Calculated properties

| Crystal | Symmetry | System | Functional | Computed E$_{g}$ [eV] |
|---|---|---|---|---|
| Co$_{3}$PtNi$_{2}$ | P3m1, #156 | - | PBEsol | 0.00 |
| In$_{4}$Hf$_{3}$O$_{12}$ | P1, #1 | - | DSH | 5.09 |
| (0 0 1) BaSn$_{2}$O$_{3}$ surface | Imma, #74 | film 15.4 angstroms in thickness | HSE06 | 1.63 |
| (1 0 0) KNaLaNbO$_{5}$ surface | P4/nmm, #129 | film 5.8 angstroms in thickness | MS0 | 3.35 |